DFT results

1. W_Ni at the (110) twin boundary of MnP-type NiSi, solute concentration at the boundary of 1 atom/0.68 nm²: r2SCAN meta-GGA (remark: not checked against measurements) segregation energy from a substitutional site in bulk NiSi (negative if bound) (most stable site) -0.42 eV
2. a single Mo adatom on Ir(111) under 1.5% of biaxial tension: RPBE (remark: the same calculation in r2SCAN+rVV10 missed its lab check on metal adatoms) adsorption energy from the free atom (negative if bound) -4.826 eV
3. Sn-doped polar orthorhombic Hf0.5Zr0.5O2 (Pca2₁) with Sn on 18.8% of cation sites, unstressed, one Hf13Zr13Sn6O64 SQS, +P to −P along the lowest unconstrained path located, 32 f.u. switched: DFT-LDA (remark: not checked against measurements; the saddle is unconfirmed) switching barrier 37.6 meV per formula unit
4. Σ59 symmetric tilt GB with boundary plane (553) and tilt axis [1-10] in FCC gold: r2SCAN meta-GGA (remark: not checked against measurements) work of separation 1.50 J/m²
5. free-standing (100) slab of antipolar orthorhombic (Pbca) ZrO2 with 6 cation layers, hkl in the 10.1 × 5.3 × 5.1 Å cell setting, 1 NH3/27 Å² adsorbed on each face: r2SCAN on r2SCAN+rVV10 geometries (remark: not checked against measurements) surface energy (mean of both faces, relative to the crystal and free NH3 at 0 K) 1.03 J/m2, energy relative to the bulk monoclinic (P21/c) phase and free NH3 at 0 K 326.0 meV per cation, energy of the crystal that it was cut from relative to the bulk monoclinic (P21/c) phase 39.8 meV per cation, energy change from the bare film (per NH3 taken up, negative if favorable) -1.420 eV
6. a-InGaZnO4 at a low density of 4.75 g/cm³, In atom (neighbours O at 2.05, 2.07, 2.10, 2.21 and 2.23 Å; nearest metal Ga at 2.91 Å; 3.51 Å from the defect) at interstitial H (charge 0; as H on metal; nearest metals Zn at 1.6 Å, In at 2.1 Å, Zn at 3.2 Å, In at 3.5 Å and Ga at 3.6 Å): r2SCAN meta-GGA (remark: a learned potential made the glass; the structure isn't a minimum in HSE06; this form is never the stable one in HSE06) net s spin on the atom (in its PAW sphere) -0.001 electrons, net p spin on the atom (in its PAW sphere) -0.002 electrons, net d spin on the atom (in its PAW sphere) 0.000 electrons
7. reaction Mo((CH3)3CN)(N(CH3)2)* → Mo((CH3)3CN)* + N(CH3)2* on Si-terminated Mo5Si3(110): r2SCAN+rVV10//rev-vdW-DF2 (remark: the same calculation in rev-vdW-DF2 missed its lab check; a ligand is bound by another atom than usual; the barrier may be too low, as DFT didn't follow the whole path) activation barrier from the adsorbed reactant 0.96 eV
8. α-cristobalite SiO2(101) surface with a coverage of 4.9 F/nm², etch step (*O)3SiF + FNO(g) → (*O)2SiF2 + *ONO (FNO breaking the Si-O back bond), 1.63 nm² supercell: r2SCAN+rVV10 length of the new Si-F bond in the product 1.57 Å, length of the new O-N bond in the product 1.68 Å
9. Mo(110) slab, initially bare, with Cl surface coverage of 10.7 atoms per square nanometre, reaction 1/2 Cl2(g) → Cl(surface), surface unit cell of 0.84 nm²: rev-vdW-DF2//r2SCAN+rVV10 (remark: r2SCAN+rVV10 missed its lab check) mean reaction energy (from zero up to this coverage) -2.50 eV, mean reaction energy (from 7.2 per nm² up to this coverage) -1.73 eV
10. clean (111) facet of Cu, reaction Hf(NEtMe)4 → Hf(NEtMe)3* + NEtMe* (Hf(NEtMe)4 = tetrakis(ethylmethylamido)hafnium), 1.48 nm² surface unit cell: r2SCAN+rVV10 Hf-N distance at the transition state (a bond that the reaction breaks) 2.99 Å, lower bound on the transition state's imaginary frequency 138 cm-1
11. Zr–Pd pair (neutral atoms, isolated), lowest state found, repulsive part of V(R), classical collision of moving Pd with stationary Zr, lab-frame projectile energy: scalar-relativistic r2SCAN (remark: not checked against measurements) nuclear stopping cross section (at 217 eV) 492 eV Å², nuclear stopping cross section (at 650 eV) 978 eV Å², nuclear stopping cross section (at 2167 eV) 1910 eV Å², nuclear stopping cross section (at 6500 eV) 3040 eV Å²
12. Ge4Se3S in P-1, Zr on Ge's site, an ordered alloy, on the 2i site with 1 S + 2 Se neighbours at a mean 2.53 Å: HSE06 hybrid DFT (remark: a lower state may be missing; a further charge may be stable) highest stable charge 2 e, lowest stable charge 0.00 e
13. C15 Bi2Rb, r²SCAN geometry: r2SCAN + Boltzmann transport with a constant mean free path (remark: this method missed its lab check; without dispersion, so weakly bound layers or chains may lie too far apart; the bands' parts of the mean Hall coefficient nearly cancel, so unequal scattering could change even its sign) ordinary weak-field Hall coefficient at 295 K (negative if electron-like) -0.549 ×10⁻¹⁰ m³/C
14. the Σ21 (111) twist grain boundary in fcc Ag: RPBE (remark: the same calculation in r2SCAN missed its lab check; sensitive to the k-points) grain boundary energy 0.168 J/m²
15. Si(100)-(2×1), with one F on each dimer atom, etch step (*Si)2GeF2 + F2(g) → (*Si)GeF3 + *SiF (F2 breaking the Ge-Si back bond; once the site has reacted with 1 F2; Ge in place of the reacting Si atom), 1.18 nm² cell: RPBE//r2SCAN+rVV10 (remark: not checked against measurements; a ligand bridges two atoms, which the equation doesn't show; other bonds change too) reaction energy (from the separated reactants to the product) -4.92 eV
16. h-BN-like AlN constrained to flat layers with 16.7% cation-site In forming continuous columns along [0001], Al40In8N48 supercell, zero stress: r2SCAN+rVV10 volume per cation site 21.12 Å³, c/a ratio 1.294
17. tantalum disilicide in P6222, Si_Ta–V_Ta defect complex: DFT (PBEsol) (remark: the same calculation in r2SCAN missed its lab check on diffusion in compounds; a lower path may exist) migration barrier (in the basal plane) 4.98 eV, activation energy of diffusion, formation plus migration (in the basal plane, stoichiometric crystal at 300 °C) 9.97 eV, migration barrier counted from the lowest metastable state on its path (in the basal plane) 4.74 eV, migration barrier (along c) 4.59 eV, activation energy of diffusion, formation plus migration (along c, stoichiometric crystal at 300 °C) 9.59 eV
18. HfO2 (amorphous, surface OH: 6.7 nm⁻²), band of the antisymmetric Hf-O stretch of OH bonded to two Hf (one mode per cell), 1.2 nm² supercell: r2SCAN+rVV10 (remark: not checked against measurements; one small patch, and a learned potential made the glass; less sure, as it couples to atoms that were held) infrared intensity (per cell, field normal to the surface) 8.1 km/mol
19. GaMe3 adsorbed on Si0.5Ge0.5(100)-(2×1), with one Cl on each dimer atom, intact molecule, surface coverage 0.82 nm^-2: r2SCAN+rVV10 (remark: not checked against measurements; one random arrangement of the alloy; at best metastable, as a reacted form is lower in r2SCAN+rVV10) adsorption energy (negative if bound) -0.39 eV
20. TiN(001)/m-HfO2(010)/TiN(001) stack, Ti atom (bonded to 6 N at 2.07 to 2.17 Å; bonded to the added N; in the electrode's outer plane) at interstitial N (2.1 Å into the monoclinic HfO2(010) from the electrode's outer plane) in a stack: LAK ΔSCF on r2SCAN geometries (remark: atoms' shifts narrowly missed their lab check; one small model of the interface; the stack has a lower, rebuilt form; includes a wider rearrangement of the stack; atoms move off their sites) core-level Ti 2p3/2 binding energy (from the Fermi level, calibrated to one measured line) 455.26 eV, core-level Ti 2p binding-energy shift (relative to the mean line inside the electrode without the defect) 0.29 eV
21. unsupported 2-cation-layer Hf0.5Zr0.5O2 (001) slab cleaved from the monoclinic P21/c phase, alternately stacked hafnium and zirconium planes, uncoated: r2SCAN+rVV10 (remark: not checked against measurements; it may have no barrier to the lower form; only metastable) polar displacement of the cations relative to the anions in the film's middle (in-plane magnitude) 0.060 Å, polar displacement of the cations relative to the anions in the film's middle (out-of-plane magnitude) 0.014 Å
22. gallium mononitride in P63mc, wurtzite-type, sheared along [-12-10] on (10-11) with the remaining stresses relaxed to zero: r2SCAN meta-GGA shear modulus (at small strain) 109 GPa
23. NiSi2 in Fm-3m, randomly placed Ni atoms on Si sites, 2.9 per 100 lattice sites, or 4% of the Si sites: r2SCAN on PBEsol geometries density of states at the Fermi level 0.22 states/(eV atom)
24. Hf2Cd in I4/mmm, r2SCAN structure: LAK + Boltzmann transport with a constant relaxation time (remark: the same calculation in r2SCAN missed its lab check on Hall coefficients for a constant mean free path; a component's sign depends on the scattering that is assumed) ordinary weak-field Hall coefficient at 295 K (negative if electron-like) (field along a) 19.2 ×10⁻¹⁰ m³/C, ordinary weak-field Hall coefficient at 295 K (negative if electron-like) (field along c) 2.29 ×10⁻¹⁰ m³/C, ordinary weak-field Hall coefficient at 295 K (negative if electron-like) (averaged over directions) 13.6 ×10⁻¹⁰ m³/C
25. Pd–Ir pair (neutral atoms, isolated), lowest-energy electronic solution found, vs. two non-interacting atoms: scalar-relativistic PBE0 (remark: not checked against measurements) interaction energy (0.4 Å apart) 7928.1 eV, interaction energy (0.45 Å apart) 5489.3 eV, interaction energy (0.5 Å apart) 3901.0 eV, interaction energy (0.6 Å apart) 2123.8 eV, interaction energy (0.7 Å apart) 1216.8 eV, interaction energy (0.8 Å apart) 706.7 eV
26. elemental ruthenium in P63/mmc, bound vacancy–hydrogen pair: r2SCAN+rVV10 on rescaled r2SCAN geometries (remark: not checked against measurements) log10 of the vacancies per host atom needed to trap half of the H (100 °C) -7.4, log10 of the vacancies per host atom needed to trap half of the H (400 °C) -4.2, log10 of the vacancies per host atom needed to trap half of the H (800 °C) -2.8
27. cubic diindium trioxide, Cu substituting for In (Cu_In), charge 0, spin 1, on the In site with 6 O at a mean 2.18 Å, about S6 symmetry, nucleus: In with 6 O at 2.18 to 2.19 Å, 5.07 Å from the atom with the most spin, mean of 6 alike: PBEsol on HSE06 geometries (remark: the isotropic part lacks core polarization) isotropic ¹¹⁵In hyperfine coupling a -2.94 MHz, axial ¹¹⁵In hyperfine coupling b (A∥ = a + 2b) 0.10 MHz
28. bridged organosilica glass (SiCOH) with 25% CH2 and 75% O bridges (simulated as Si32C16O48H32), one He atom, saddle point at the diffusion bottleneck in one simulation cell, ring of 7 Si + 1 C + 6 O, center 2.03 Å from the nearest unperturbed host atom, closest contact d(He–O) = 2.25 Å: r2SCAN+rVV10 (remark: the glass is a bond-switching model) Bader charge of He -0.02 e, largest displacement of an atom of the glass 0.25 Å, strain energy of the glass 0.10 eV
29. TiCl3 adsorbed on Si-terminated C54-TiSi2(111): r2SCAN+rVV10//rev-vdW-DF2 (remark: the same calculation in rev-vdW-DF2 missed its lab check) adsorption energy (negative if bound) -1.80 eV, formation energy (against Ti(s), HCl(g) and H2(g)) -4.83 eV
30. gas-phase dissociative ionization e⁻ + BMeBr2 → BMeBr + Br⁺ + 2 e⁻: r2SCAN-D4//ωB97X-D3(BJ) (remark: not checked against measurements) thermochemical threshold energy at 0 K 16.10 eV
31. clean (110) facet of W, reaction Mo(NMe2)4 → C8H23MoN4* + H* (by C-H scission; Mo(NMe2)4 = tetrakis(dimethylamido)molybdenum) at a full inhibitor layer of (dimethylamino)trimethylsilane (bound by SiMe3(NMe2) → SiC5H14N* + ½ H2; 2.0 per nm²), 1.48 nm² surface unit cell: r2SCAN+rVV10 (remark: an unconfirmed saddle) reacting C-H distance at the transition state 1.61 Å, reacting H-W distance at the transition state 1.90 Å, reacting C-W distance at the transition state 2.74 Å
32. otherwise H-terminated 4H-SiC(0001) with bilayer steps, reaction SiCl3CH3(g) → SiCl2CH3* + Cl* (dissociative adsorption) at two neighbouring atoms of a step's edge (bare C and bare C), surface cell area 2.62 nm²: r2SCAN+rVV10 (remark: not checked against measurements) adsorption energy before reaction (negative if bound) -0.40 eV, reaction energy (from the separated reactants to the product) -0.97 eV